First-principles data

* InGaZnO4 in a low-density amorphous state at 5.53 g/cm³, Zn atom (bonded to 4 O; 3.59 Å from the defect) at interstitial H (charge +1; as a hydroxyl; nearest metals Zn at 2.4 Å, Ga at 2.5 Å, Ga at 2.5 Å, In at 2.6 Å and In at 3.0 Å): r²SCAN (remark: such values missed their lab check; a learned potential made the glass; the sign means little, as η is near 1) C_Q (e²qQ/h) of ⁶⁷Zn 23.6 MHz, quadrupolar asymmetry parameter ηQ 0.91